Computed values

| Compound | Space group | Functional | Remark | Volume [Å³/atom] |
|---|---|---|---|---|
| monoclinic Nb2WMo8 | #12 | PBEsol | - | 15.7 |
| rhombohedral In5Sn | #155 | r2SCAN | doubtful: it relaxed to a cell whose proportions differ from the given one's by over 8% | 26.7 |